{"formula": "tetragonal Ba₂Sr₂Sb₂O", "sg": "I4/mmm", "case": "point defect Bi_Sb, substitution level 1/10", "xc": "DFT-r2SCAN", "energy of substitution [eV]": 0.35}
{"formula": "orthorhombic Au₇AgIn₆Sn₂", "sg": "Pmm2", "case": "point defect Bi_Sn (next to 2 Ag and 5 Au), substitution level 1/4", "xc": "SevenNet-l3i5 (machine-learned potential)", "energy of substitution [eV]": 0.12}
{"formula": "triclinic Y₅Sc₄In₄", "sg": "P1̄", "case": "point defect Hf_Sc, substitution level 1/8", "xc": "optB88-vdW", "remark": "doubtful: it includes the strain energy of another functional's geometry", "energy of substitution [eV]": 0.49}
{"formula": "A15 Mo3Al", "case": "substitutional bismuth on the aluminum site, 1 in 8", "xc": "DFT (LDA)", "remark": "doubtful: it includes the strain energy of another functional's geometry", "energy of substitution [eV]": 3.00}
{"formula": "rock-salt scandium mononitride", "sg": "Fm3̄m", "case": "point defect Li_Sc, substitution level 1/16", "xc": "r²SCAN+D3(BJ)-ATM", "energy of substitution [eV]": 6.29}
{"formula": "hexagonal CaNi₂Zn₃", "sg": "P6/mmm", "case": "point defect Cu_Ni, substitution level 1/12", "xc": "N12", "remark": "doubtful: it includes the strain energy of another functional's geometry", "energy of substitution [eV]": 0.41}
{"formula": "Zr3IrRhAuZn3", "sg": "P3", "case": "Al substituting for Zn, 1 in 9", "xc": "PET-OMat-S (machine-learned potential)", "energy of substitution [eV]": -0.53}
{"formula": "trigonal Co₂AlSi₂", "sg": "P3̄m1", "case": "point defect Ir_Co, substitution level 1/18", "xc": "r²SCAN+rVV10", "remark": "doubtful: it includes the strain energy of another functional's geometry", "energy of substitution [eV]": -0.07}
{"formula": "monoclinic Hf₄O", "sg": "C2/c", "case": "point defect Zr_Hf (14-fold site), substitution level 1/24", "xc": "DFT-r2SCAN", "energy of substitution [eV]": -0.06}
{"formula": "Ta2W2Mo", "sg": "R-3m", "case": "Hf substituting for W, 1 in 14", "xc": "SevenNet-l3i5 (machine-learned potential)", "energy of substitution [eV]": 0.70}
{"formula": "MgLa2Pd3As4", "sg": "P-4m2", "case": "Ca substituting for Mg, 1 in 4", "xc": "DFT-PBEsol", "energy of substitution [eV]": -0.26}
{"formula": "monoclinic In₆Ga₂As₅Sb₃", "sg": "Cm", "case": "point defect Sn_Sb (site 2 of 3), substitution level 1/6", "xc": "PET-OMAD-S+D3(BJ) (machine-learned potential)", "energy of substitution [eV]": 0.62}
{"formula": "orthorhombic Nb₂Ir₂GaBi", "sg": "Fdd2", "case": "point defect Pd_Ir, substitution level 1/8", "xc": "DFT-HSE06", "remark": "doubtful: it includes the strain energy of another functional's geometry", "energy of substitution [eV]": 1.56}
{"formula": "orthorhombic Pd₅Al₃", "sg": "Pbam", "case": "point defect Li_Al (8-fold site), substitution level 1/12", "xc": "MACE-MPA-0 (machine-learned potential)", "energy of substitution [eV]": 0.89}
{"formula": "trigonal GaAl₂PSb₂", "sg": "P3m1", "case": "point defect Mg_Al (next to 4 Sb), substitution level 1/18", "xc": "DFT-PBEsol", "energy of substitution [eV]": 0.38}
{"formula": "rhombohedral GaB₄P₅", "sg": "R3m", "case": "point defect Sn_Ga, substitution level 1/4", "xc": "DFT-PBEsol", "energy of substitution [eV]": 2.20}
{"formula": "Sc4BiAs2", "sg": "P21/m", "case": "Pb substituting for Bi, 1 in 4", "xc": "vdW-DF2", "remark": "doubtful: it includes the strain energy of another functional's geometry", "energy of substitution [eV]": 0.50}
{"formula": "tetragonal NiCu₆Zn", "sg": "P4/mmm", "case": "point defect Pt_Cu (site 1 of 2), substitution level 1/24", "xc": "DFT-PBEsol", "energy of substitution [eV]": -0.50}
{"formula": "orthorhombic MoPt₂Si₃", "sg": "Pmc2₁", "case": "point defect Ir_Pt (10-fold site), substitution level 1/8", "xc": "PET-MAD-S 1.6 (machine-learned potential)", "energy of substitution [eV]": -0.11}
{"formula": "tetragonal tantalum mononitride", "sg": "I4₁md", "case": "point defect S_N, substitution level 1/18", "xc": "DFT-r2SCAN", "energy of substitution [eV]": 3.09}
{"formula": "triclinic Zr₂Ni₂P₃", "sg": "P1̄", "case": "point defect Pd_Ni (site 1 of 2), substitution level 1/8", "xc": "PET-OMat-S (machine-learned potential)", "energy of substitution [eV]": 0.45}
{"formula": "tetragonal La₂Pd₄As₃P", "sg": "P4̄m2", "case": "point defect Ag_Pd (site 1 of 3), substitution level 1/16", "xc": "PET-MAD-S 1.6 (machine-learned potential)", "energy of substitution [eV]": 0.96}
{"formula": "chalcopyrite magnesium silicon diphosphide", "sg": "I4̄2d", "case": "point defect In_Mg, substitution level 1/10", "xc": "DFT-r2SCAN", "energy of substitution [eV]": 1.92}
{"formula": "Ca3SiO", "sg": "Imma", "case": "Ir substituting for Ca (10-fold site), 1 in 18", "xc": "DFT-r2SCAN", "energy of substitution [eV]": 4.11}
{"formula": "4H(a)-tantalum(IV) selenide", "case": "point defect C_Se (site 1 of 4), substitution level 1/32", "xc": "SevenNet-l3i5 (machine-learned potential)", "remark": "doubtful: it includes the strain energy of another functional's geometry", "energy of substitution [eV]": 3.30}
{"formula": "tetragonal HfZrZn₂", "sg": "P4/mmm", "case": "point defect Na_Zr, substitution level 1/8", "xc": "DFT-r2SCAN", "remark": "doubtful", "energy of substitution [eV]": 1.72}
{"formula": "hexagonal Ta₂WMoSe₈", "sg": "P6̄m2", "case": "point defect Sb_Se (site 2 of 4), substitution level 1/32", "xc": "HSE06+D3(BJ)", "remark": "doubtful: the cells may differ in a second way, such as a distortion that only some of them made, so their differences needn't come from the stated change", "energy of substitution [eV]": 2.27}
{"formula": "tetragonal Pd₃Te₄", "sg": "I4₁/amd", "case": "point defect Pt_Pd (4-fold site), substitution level 1/12", "xc": "r²SCAN+rVV10", "energy of substitution [eV]": 0.14}
{"formula": "D022 vanadium trialuminide", "sg": "I4/mmm", "case": "point defect Ag_Al (site 1 of 2), substitution level 1/27", "xc": "DFT-PBEsol", "energy of substitution [eV]": 1.05}
{"formula": "tetragonal Mg₁₂RhIn₃", "sg": "P4/mmm", "case": "point defect Ga_In (site 2 of 2), substitution level 1/6", "xc": "DFT (LDA)", "remark": "doubtful: it includes the strain energy of another functional's geometry", "energy of substitution [eV]": 0.11}
{"formula": "triclinic Ge₂Bi₂Te₅", "sg": "P1", "case": "point defect Br_Te (site 10 of 10), substitution level 1/20", "xc": "PET-OMAD-S (machine-learned potential)", "energy of substitution [eV]": -0.49}
{"formula": "stannite Cu₂HgGeTe₄", "sg": "I4̄2m", "case": "point defect Tl_Hg, substitution level 1/4", "xc": "DFT-PBEsol", "energy of substitution [eV]": 0.38}